First-principles data

HSE predicts that potassium at the antimony position (K_Sb) in antimonselite (Sb2Se3) (substitutional on Wyckoff letter c (multiplicity 4), selenium coordination number 6, mean neighbour distance 2.95 Å) has a r_min(K–Se), charge state q = 0 of 3.08 Å, a displacement of K from the lattice site in charge state 0 of 0.70 Å, a r_min(K–Se), charge state q = -2 of 3.12 Å and a displacement of K from the lattice site in charge state -2 of 0.49 Å.